Simulation summary

## monoclinic Sc3Cu4Zn2 (space group C2/m, No. 12)
DFT (r2SCAN) results
unscreened Drude plasma energy: 3.93 eV
unscreened plasma energy (minimum over polarisation directions): 3.14 eV
first (lowest) plasmon energy: 13.05 eV
quasi-static Q_LSPR (−ε1/ε2) at 633 nm: 0.87
solar-weighted absorptance of an optically thick sample: 33 %
daylight transmission at 10 nm thickness: 38 %

## monoclinic TlMnVF6 (space group C2, No. 5)
r2SCAN+U results
mean Mn spin moment together with the spin it induces in its surroundings: 5 μ_B
mean V spin moment together with the spin it induces in its surroundings: 2 μ_B

## cubic Zr4IrAu (space group F-43m, No. 216)
DFT (r2SCAN) results
orbital-resolved DOS at EF for Zr 4d (eV⁻¹ per Zr atom): 0.85
orbital-resolved DOS at EF for Ir 5d (eV⁻¹ per Ir atom): 0.17
orbital-resolved DOS at EF for Au 5d (eV⁻¹ per Au atom): 0.10

## filled skutterudite YFe4P12
DFT (r2SCAN) results
11 component of the elastic stiffness tensor in Voigt notation: 345 GPa
12 component of the elastic stiffness tensor in Voigt notation: 76.9 GPa
44 component of the elastic stiffness tensor in Voigt notation: 122 GPa

## monoclinic RbAuI2Cl2 (space group P21/c, No. 14)
r2SCAN+rVV10 results
average Rb Bader charge: 0.86 e
average Au Bader charge: 0.48 e
average I Bader charge: -0.21 e
average Cl Bader charge: -0.46 e

## tetragonal MoPd2Ag (space group P4/mmm, No. 123)
DFT (r2SCAN) results
imaginary dielectric function ε2 (interband only) at 3 eV: 17
imaginary dielectric function ε2 (interband only) at 5 eV: 6.5

## rhombohedral CsK2Au3Bi2 (space group R-3m, No. 166)
r2SCAN+rVV10 results
average Bader volume per Cs atom: 38.9 Å^3
average Bader volume per K atom: 21.6 Å^3
average Bader volume per Au atom: 29.8 Å^3
average Bader volume per Bi atom: 41.9 Å^3

## monoclinic VPtGa (space group P21/m, No. 11)
DFT (r2SCAN) results
V/N: 14.6 Å3/atom